- chloranil (C₆Cl₄O₂), +0.75% biaxial strain in the (001) plane: GAM (remark: doubtful) me* 5.21 m₀
- Be₂Zn₃Se₂Te₃ (R3m): PET-OMat-S (machine-learned potential) (remark: without LO-TO splitting) highest-frequency Γ mode without LO–TO splitting 481 1/cm
- calcium tantalum oxide Ca₂Ta₃O₈ (C2/m): DFT-PBEsol formation enthalpy -2.86 eV/atom
- intermetallic Ti₃Ni₂Ga₃ (P6̄2m): DFT-r2SCAN volume per atom 14.4 Å³/atom
- lanthanum zirconium oxide La₂Zr₂O₇ (P2₁): DFT-PBEsol (remark: without LO-TO splitting) highest-frequency Γ mode without LO–TO splitting 747 1/cm
- K2AlGaS4 (C2): TASK (remark: doubtful) me* 4.44 m₀
- titanium zirconium molybdenum sulfide Ti₂ZrMoS₈ (P2/m): rVV10 mean distance between the sulfur site and the 3 closest atoms 2.484 angstrom
- intermetallic LiCu₃ (Pm3̄m): optB86b-vdW (remark: doubtful: the k-mesh, or the interpolation on it, may be too coarse) density of states within about 0.2 eV of the Fermi energy 0.351 states/eV per atom, average Fermi velocity 7.655 10⁵ m/s
- intermetallic TaVCo (P4/nbm): DFT-HSE06 computed band gap 0.00 eV
- AsTe₂ (R3̄m): r2SCAN+D4 (remark: doubtful: it includes the strain energy of another functional's geometry) formation enthalpy 0.11 eV/atom
- manganese silver tin selenide Mn₂AgSnSe₄ (I4̄2m): MACE-MPA-0 (machine-learned potential) formation enthalpy -0.36 eV/atom
- In₄N₃P (Cm), +2.4% biaxial strain in the (001) plane: mBJ (remark: doubtful: the gap is so narrow that the bands may be crossed or inverted) computed band gap 0.14 eV